{"formula": "rhombohedral Ge3Si3N8", "sg": "R3", "case": "+3% [0001] uniaxial strain", "xc": "GLLB-SC", "remark": "doubtful", "hole conductivity effective mass (directional harmonic mean) [m_e]": 1.427}